{"compound": "TiMnCoGe", "space_group": "F-43m", "system": "(110) surface, 6.1 Å film", "method": "optPBE-vdW", "WF [eV]": 4.6}
{"compound": "CaLa3Ti4O12", "space_group": "Pm", "system": "neutral O vacancy (site 6 of 8), 40-atom cell, from the pure elements", "method": "HSE", "remark": "doubtful: it includes the strain energy of another functional's geometry", "formation energy [eV]": 6.1}